* a free-standing (001) film of 6 cation layers cut from α-PbO2-type (Pbcn) TiO2, indexed on a 4.5 × 5.5 × 4.9 Å cell, 2×1 cell, with 3 H2O taken up on each face per 50 Å² cell: r2SCAN on r2SCAN+rVV10 geometries (remark: not checked against measurements; sensitive to the arrangement of H) magnitude of the difference between its faces' vacuum levels 0.00 eV
* free-standing (100) slab of tetragonal (P42/nmc) Hf0.5Zr0.5O2 with 8 cation layers, cations ordered in alternating Hf and Zr planes, 1 HCl added to each face of the 37 Å² surface cell, Miller indices for a 3.6 × 3.6 × 5.2 Å cell: LDA on r2SCAN+rVV10 geometries (remark: not checked against measurements; sensitive to the arrangement of H) magnitude of the difference between its faces' vacuum levels 0.00 eV
* a free-standing (100) film of 3 cation layers cut from tetragonal (P42/nmc) HfO2, indexed on a 3.6 × 3.6 × 5.2 Å cell, bare: LDA on r2SCAN+rVV10 geometries (remark: not checked against measurements; the film left that phase as it relaxed, and what it became depends on the search) magnitude of the difference between its faces' vacuum levels 0.47 eV